| Formula | Space group | Method | V/N [Å^3/atom] |
|---|---|---|---|
| C4H6Te4 | P21/c | rVV10 | 15.7 |
| Ga2Ir2Fe2TiZr | P-4m2 | rMS-RPBEl | 14.0 |
| Mg2Zr2Mn | I4/mmm | CHGNet 0.3.0 (machine-learned potential) | 20.5 |
| Kr | Fm-3m | HSE06+D3 | 54.6 |